With r²SCAN, we obtain for Sr3Al2O6 [I4/mmm] (remark: or more) a hole mass in the heaviest direction of 50 mₑ.
With r²SCAN, we obtain for Pt3CuAl [Cmcm, No. 63] a net moment of 0.00 μB per atom.